Simulation summary

Compound & Space group & Functional & Result \\
\hline
AlTeI7 & P-1, triclinic & r²SCAN+D4 & density 4.47 g/cm³; energy above competing phases -6 meV/atom \\
Ba(OH)Cl·H2O & P2_1/m, monoclinic & r2SCAN & volume 14.4 Å³ per atom \\